Simulation summary

At the r2SCAN+D3(BJ) level, a neutral As vacancy (7-fold site) in Sc3As2 (No. 62) (simulation box of 40 atoms) shows a DOS within ~0.4 eV of EF of 0.764 states/eV per atom.
At the PET-OMat-S (machine-learned potential) level, the (110) surface of Cr5Mn (C2/m) (10.6 Å film) shows a surface energy per unit area of 3.30 J/m².
According to r2SCAN, Au2GeSb (100) (No. 59) (film 12.5 angstroms in thickness) has a DOS within ~0.2 eV of EF of 0.411 states/eV per atom.
According to HSE06, Au at the Ta position (site 1 of 2) in Ta4SrO11 (No. 182) (substitution level 1/8) has a calculated widest gap in the density of states around EF of 3.060 eV and a calculated energy gap between occupied and unoccupied states of 3.060 eV.
At the HSE03 level, Zr4CoPt (P4/mcc) shows a DOS within ~0.4 eV of EF of 0.947 states/eV per atom.
According to LDA, a sheet of TiSn2S6 (P-31m) (1 layer) has an ionisation energy of 6.65 eV.
According to PBEsol, the (11-20) surface of SrCa2N2 (P-3m1) (11.8 Å film) has a surface energy per unit area of 1.04 J/m².
At the HSE06 level, Ga at the B position in Ir2SrB2 (No. 70) (substitution level 1/12) shows a DOS within ~0.4 eV of EF of 0.128 states/eV per atom.
At the r2SCAN+rVV10 level, Ta substituting for Mn in MnSn2 (I4/mcm) (1 in 8) (remark: doubtful) shows a substitution energy of 0.20 eV.
At the r2SCAN+SOC level, AuPtCa2 (010) (No. 11) (film 6.6 angstroms in thickness) shows a DOS within ~0.2 eV of EF of 0.487 states/eV per atom.
At the r2SCAN level, Sn at the Ir position in Ir3Fe (No. 221) (substitution level 1/24) shows a DOS within ~0.4 eV of EF of 0.838 states/eV per atom, a spin polarisation in the vicinity of the Fermi level of 19.86 % and a maximum atom-resolved spin moment of 3.306 μ_B.
According to PBEsol, VBiO3 (Pnma) has a net spin moment of 0.40 μB/atom.
At the r2SCAN+D3(BJ)-ATM level, monoclinic wolframite NbScO4 (010) (film 11.3 angstroms in thickness) (remark: doubtful: the cells may differ in a second way, such as a distortion that only some of them made, so their differences needn't come from the stated change) shows a surface energy per unit area of 1.10 J/m².
According to MACE-MPA-0 (machine-learned potential), CuNiCo2 (No. 119) (remark: without LO-TO splitting) has a top zone-centre optical mode of 251 1/cm.
According to r2SCAN, neutral Zr on the Ru site in Ru2ZrSc (No. 225) (simulation box of 32 atoms) (remark: doubtful: the average over energy may be far from the value at the Fermi level itself, and can even change the other way) has a DOS within ~0.4 eV of EF of 0.488 states/eV per atom.
According to PBEsol, Ti3CN2 (Cmcm) has a cell volume per atom of 9.5 Å³/atom.